{"compound": "the gas-phase reaction Al(NMe2)2(OiPr) → Al(NMe2)(OiPr) + NMe2", "method": "a collision-limit estimate on r2SCAN-D4//PBE0-D3(BJ)", "remark": "not checked against measurements", "log10 k∞ (s⁻¹), upper bound, 200 °C": -18.2, "log10 k∞ (s⁻¹), upper bound, 300 °C": -11.6, "log10 k∞ (s⁻¹), upper bound, 400 °C": -6.9}